DFT results

With DFT-LDA, we obtain for PbCdSSe (Pmm2) (remark: doubtful: it includes the strain energy of another functional's geometry) an E$_{f}$ of -0.48 eV per atom.
Calculations on SrMgS$_{2}$ (P4/mmm) with PET-MAD-S 1.6 (machine-learned potential) yield an E$_{f}$ of -1.91 eV per atom.
With DFT (PBEsol), we obtain for 2H-BaMnO$_{3}$ (P6$_{3}$/mmc) (remark: not the ground state) an E$_{f}$ of -2.35 eV per atom.
With r²SCAN+D3(BJ), we obtain for SrHg$_{2}$SnO$_{5}$ (P3m1) an E$_{f}$ of -1.14 eV per atom.
Calculations on Ni7Al2Ge2 (P-6m2) with DFT (PBE) yield an E$_{f}$ of -0.37 eV per atom.
With DFT (PBE), we obtain for Ta$_{4}$WTi$_{2}$C$_{7}$ (Cm) an E$_{f}$ of -0.65 eV per atom.
With DFT-LDA, we obtain for CuAlH$_{4}$ (Cmmm) an E$_{f}$ of -0.04 eV per atom.
With PBE+D3(BJ), we obtain for AgGeF6 (P-1) (remark: doubtful: it includes the strain energy of another functional's geometry) an E$_{f}$ of -1.88 eV per atom.